Computed values

Al2AgRuTi2 (P-6m2) | r²SCAN | volume 15.4 Å^3/atom
GeSn6C (P3m1) | LDA | DOS near EF (about ±0.2 eV) 0.266 states/eV per atom
SnS2 (tin disulfide) (I4/mcm) | r²SCAN | DOS near EF (about ±0.4 eV) 0.047 states/eV per atom
K2CoF2Br2 (C2/m), +2% biaxial strain in the (001) plane | optB88-vdW | maximum local spin moment 2.560 μ_B